{"formula": "Ti6Ta2Mo", "sg": "P-3, no. 147", "xc": "HSE06", "near-Fermi-level density of states (DOS, window half-width ≈ 0.4 eV) [states/eV per atom]": 0.614}
{"formula": "Hf4VC5", "sg": "I4/mmm, no. 139", "xc": "r²SCAN+SOC", "near-Fermi-level density of states (DOS, window half-width ≈ 0.2 eV) [states/eV per atom]": 0.279}
{"formula": "BaCaSn", "sg": "Pnma, no. 62", "xc": "HISS", "theoretical direct band gap [eV]": 0.750}
{"formula": "2H-BaNiO3", "sg": "P63/mmc, no. 194", "xc": "PBEsol", "G_VRH [GPa]": 20.71, "isotropic Young's modulus in the Voigt–Reuss–Hill (VRH) scheme [GPa]": 58.01, "elastic constant C11 [GPa]": 169.1, "elastic constant C12 [GPa]": 66.03, "elastic constant C13 [GPa]": 38.79, "elastic constant C33 [GPa]": 254.3}
{"formula": "tetragonal SiS2", "sg": "I-42d", "case": "In substituting for Si, 1 in 16", "xc": "HSE06", "energy of substitution [eV]": 2.26}
{"formula": "TaAu5", "sg": "C2/m, no. 12", "case": "(110) face, film thickness 11.1 Å", "xc": "r²SCAN+rVV10", "γ_surf [J/m2]": 1.65}
{"formula": "Y4Au3Zn", "sg": "P4/mmm, no. 123", "case": "(110) face, film thickness 5.0 Å", "xc": "PET-OMat-S (machine-learned potential)", "γ_surf [J/m2]": 0.88}
{"formula": "Mo9NiSi6", "sg": "C2", "case": "neutral Mo vacancy (6-fold site), 32-atom cell, from the pure elements", "xc": "SOGGA11", "remark": "doubtful: it includes the strain energy of another functional's geometry", "formation enthalpy [eV]": -0.29}
{"formula": "Ta3Zn2N", "sg": "P4132, no. 213", "case": "Se substitutional on N, on 1 of 4 sublattice sites", "xc": "vdW-DF3-opt2", "theoretical E_gap (HOMO-LUMO) [eV]": 0.000}
{"formula": "BiTeO3I", "sg": "P21/c, no. 14", "case": "Sb substitutional on Bi, on 1 of 4 sublattice sites", "xc": "PBEsol", "theoretical largest eigenvalue gap in the neighborhood of the Fermi level [eV]": 2.167, "theoretical E_gap (HOMO-LUMO) [eV]": 2.167}
{"formula": "Pd2CuIn4", "sg": "R-3m, no. 166", "case": "(10-11) face, film thickness 10.9 Å", "xc": "r²SCAN+SOC", "remark": "doubtful: it includes the strain energy of another functional's geometry", "γ_surf [J/m2]": 0.75}
{"formula": "RbO8", "sg": "P4/mmm, no. 123", "case": "neutral vacant Rb site, periodic cell with 36 atoms", "xc": "LDA", "near-Fermi-level density of states (DOS, window half-width ≈ 0.4 eV) [states/eV per atom]": 0.367}
{"formula": "PtSSe", "sg": "Cm, no. 8", "case": "2D slab, number of layers: 2", "xc": "r²SCAN+D3(BJ)", "energy of cleavage [J/m2]": 0.45}
{"formula": "Mg2C", "sg": "Fm-3m", "case": "Se substituting for C, 1 in 16", "xc": "HSE06", "remark": "doubtful: the moment doesn't fit the electron count, so bands are partly filled on this k-mesh", "theoretical largest eigenvalue gap in the neighborhood of the Fermi level [eV]": 0.832, "theoretical E_gap (HOMO-LUMO) [eV]": 0.000, "total magnetization of the cell [Bohr magnetons]": 1, "maximum spin magnetic moment on a single atom [Bohr magnetons]": 0.009}
{"formula": "GeAs2Te4", "sg": "R-3m, no. 166", "case": "Cu substitutional on Ge, on 1 of 4 sublattice sites", "xc": "LDA", "remark": "doubtful: it includes the strain energy of another functional's geometry", "energy of substitution [eV]": 0.37}
{"formula": "ScAg2InO4", "sg": "P-3m1", "case": "(10-10) surface, 11.2 Å film", "xc": "HSE12s", "theoretical direct band gap [eV]": 2.826}
{"formula": "LaAuSTe", "sg": "R-3m, no. 166", "case": "2D slab, 1 ML", "xc": "r²SCAN+D3(BJ)", "formation energy from the elements [eV atom⁻¹]": -1.38}
{"formula": "UMoC2", "sg": "Pnma, no. 62", "xc": "HISS", "near-Fermi-level density of states (DOS, window half-width ≈ 0.4 eV) [states/eV per atom]": 0.437}
{"formula": "CaPdAuGa2", "sg": "P4/nmm, no. 129", "case": "(100) face, film thickness 8.4 Å", "xc": "PBEsol", "γ_surf [J/m2]": 1.10}
{"formula": "TaTi2O6", "sg": "P-31m", "xc": "SevenNet-0 (machine-learned potential)", "elastic constant C44 [GPa]": 98.11, "Hill-averaged Poisson ratio": 0.329, "aggregate compressional wave velocity VP [km s⁻¹]": 7.331, "aggregate shear-wave velocity VS [km s⁻¹]": 3.700, "Debye temperature from elastic constants [K]": 557.7}
{"formula": "TlBi2Cl7", "sg": "P-1", "case": "neutral Cl vacancy (site 5 of 7), 40-atom cell, from the pure elements", "xc": "PBEsol", "formation enthalpy [eV]": 2.73}
{"formula": "NpAsTe", "sg": "P4/nmm", "case": "(100) surface, 8.1 Å film", "xc": "optB86b-vdW+SOC", "electron work function [eV]": 4.13}
{"formula": "La5Cu4Zn", "sg": "P4/mmm, no. 123", "case": "(101) face, film thickness 3.5 Å", "xc": "r²SCAN+rVV10", "γ_surf [J/m2]": 1.23}
{"formula": "AcFBrI", "sg": "R3m, no. 160", "case": "2D slab, number of layers: 3", "xc": "r²SCAN+D3(BJ)", "remark": "doubtful", "electron affinity χ [eV]": 2.85}